Simulation summary

When ordered W0.5Mo0.5STe (space group Cm, monoclinic) is calculated with vdW-DF2 (remark: doubtful: it includes the strain energy of another functional's geometry), the energy of formation is -0.25 eV/atom.
When Sn2S3Te (space group R-3m) is calculated with r2SCAN+rVV10 (remark: doubtful: it includes the strain energy of another functional's geometry), the energy of formation is -0.44 eV/atom.
As measured, SiC (phase not stated) has a formation enthalpy of -65.3 kJ/mol (298 K, marked uncertain). When SiC (space group R-3m, rhombohedral) is calculated with MACE-MPA-0 (machine-learned potential), the energy of formation is 0.11 eV/atom.
We ran PW91 on ordered Ge0.9Sn0.05Si0.05 (space group Cm, monoclinic) (remark: doubtful: it includes the strain energy of another functional's geometry) and found that its energy of formation is 0.05 eV/atom.
When ordered Cd0.25Mg0.5Zn0.25Te (space group Pm, monoclinic) is calculated with rev-vdW-DF2 (remark: doubtful: it includes the strain energy of another functional's geometry), the energy of formation is -0.62 eV/atom.
When CoHgPd2O4 (space group C2/m, monoclinic) is calculated with LDA, the energy of formation is -0.69 eV/atom.
When ordered In0.6Al0.4As (space group Imm2, orthorhombic) is calculated with PET-OMAD-S+D3(BJ) (machine-learned potential), the energy of formation is -0.21 eV/atom.
When perovskite TaSrNO2 (space group I4/mcm, tetragonal) is calculated with PBE, the energy of formation is -2.45 eV/atom.